{"formula": "Ba3MgTaNbO9", "sg": "P3m1", "case": "neutral barium vacancy (VBa) (site 2 of 3), 30-atom supercell", "xc": "r2SCAN", "calculated widest gap near the Fermi level [eV]": 3.141, "calculated gap between filled and empty levels [eV]": 0.000}
{"formula": "FeNi2W", "sg": "P4/mmm", "xc": "HSE06", "density of states within about 0.4 eV of the Fermi level [states/eV per atom]": 0.488}
{"formula": "Sc8BiSbSe6", "sg": "Cmmm", "xc": "HSE12", "calculated band gap [eV]": 0.00}
{"formula": "(001)-oriented K2TeBr4I2 surface", "sg": "C2/m", "case": "6.4 Å thick layer", "xc": "GAM", "remark": "doubtful: it includes the strain energy of another functional's geometry", "surface energy [J/m²]": 0.07}
{"formula": "Mg2Zr2PdPt3", "sg": "Imm2", "xc": "r2SCAN", "formation energy [eV per atom]": -0.95}
{"formula": "chalcopyrite-type zinc silicon phosphide", "case": "lead-on-silicon substitution (PbSi), 25% Pb-doped", "xc": "GW (G0W0@PBEsol)", "calculated widest gap near the Fermi level [eV]": 1.187, "calculated gap between filled and empty levels [eV]": 1.187, "observed": "undoped ZnSiP2 (chalcopyrite, I-42d): band gap 2.07 eV (pseudodirect)"}
{"formula": "Mg2SbAsTe4Br2", "sg": "Cm", "xc": "HSE06", "formation energy [eV per atom]": -0.68}
{"formula": "Sc4RuZnGa2", "sg": "R-3m", "xc": "optB88-vdW", "density of states within about 0.4 eV of the Fermi level [states/eV per atom]": 0.503}
{"formula": "(10-11)-oriented InSnBr3 surface", "sg": "R-3", "case": "12.8 Å thick layer", "xc": "HLE17", "electron affinity [eV]": 4.01}
{"formula": "(010)-oriented TaW2Mo surface", "sg": "Immm", "case": "8.9 Å thick layer", "xc": "r²SCAN+SOC", "density of states within about 0.2 eV of the Fermi level [states/eV per atom]": 0.608}
{"formula": "HgZn2S2Se", "sg": "R3m", "xc": "Stillinger-Weber (force field)", "lowest optical phonon at the zone centre (negative if imaginary) [cm⁻¹]": 58.99}
{"formula": "full-Heusler Co2FeAl", "case": "platinum-on-cobalt substitution (PtCo), 1 of 16 replaced", "xc": "HISS", "remark": "doubtful", "density of states within about 0.4 eV of the Fermi level [states/eV per atom]": 0.318, "spin polarisation near the Fermi level [%]": -18.96}
{"formula": "body-centered cubic molybdenum", "xc": "PBEsol", "Poisson's ratio (Hill average)": 0.308, "longitudinal speed of sound in a polycrystal [km/s]": 6.540, "transverse speed of sound in a polycrystal [km/s]": 3.447, "elastic Debye temperature [K]": 461.9, "observed": "Poisson's ratio 0.31 (bcc, 298 K), longitudinal speed of sound 6.29 km/s (293 K), transverse speed of sound 3.35 km/s (298 K), Debye temperature 375 K (calorimetric, heat capacity fit)"}
{"formula": "(010)-oriented MgRhSi2 surface", "sg": "Cmcm", "case": "8.9 Å thick layer", "xc": "r2SCAN", "mean distance to the nearest neighbour [Å]": 2.493, "distance between the film's outermost nuclei [Å]": 7.580, "shortest distance between two atoms [Å]": 2.448}
{"formula": "ordered PdSe0.5S1.5", "sg": "P21", "xc": "PBEsol", "elastic Debye temperature [K]": 251.2}
{"formula": "RbBiF6", "sg": "R-3", "case": "(11-20) surface, 3.9 Å film", "xc": "PBEsol", "electron affinity [eV]": 6.06}
{"formula": "Zr4ZnN3", "sg": "P63/mmc", "xc": "HISS", "density of states within about 0.4 eV of the Fermi level [states/eV per atom]": 0.291}
{"formula": "ZrMoSi4C6", "sg": "Pmm2", "case": "scandium-on-zirconium substitution (ScZr), 1 of 4 replaced", "xc": "OFR2", "density of states within about 0.4 eV of the Fermi level [states/eV per atom]": 0.205}
{"formula": "Al5PSb2As2", "sg": "P1", "case": "sulfur-on-antimony substitution (SSb) (site 1 of 2), 1 of 6 replaced", "xc": "r2SCAN", "calculated widest gap near the Fermi level [eV]": 1.098, "calculated gap between filled and empty levels [eV]": 0.000}
{"formula": "Ta2Mn", "sg": "I4/mmm", "xc": "r2SCAN", "lattice constant a [Å]": 3.090, "lattice constant c [Å]": 9.739}
{"formula": "TiNbCoSi2", "sg": "C2/m", "xc": "r²SCAN+rVV10", "volume [Å³ per atom]": 13.8}
{"formula": "FeCo5Pd", "sg": "R3m", "case": "(11-20) surface, 6.3 Å film", "xc": "MACE-MPA-0 (machine-learned potential)", "surface energy [J/m²]": 2.09}
{"formula": "Sr2Ag4In3Al", "sg": "P-4m2", "case": "neutral Al-on-Ag antisite (site 3 of 3), 30-atom cell, from the pure elements", "xc": "HSE06", "remark": "doubtful: it includes the strain energy of another functional's geometry", "formation energy [eV]": -0.06}
{"formula": "BaPbCl4", "sg": "P4/mmm", "case": "neutral lead vacancy (VPb), 24-atom supercell", "xc": "PBEsol", "remark": "doubtful", "net spin moment of the cell [μB]": 0.488, "largest spin moment on one atom [μB]": 0.055}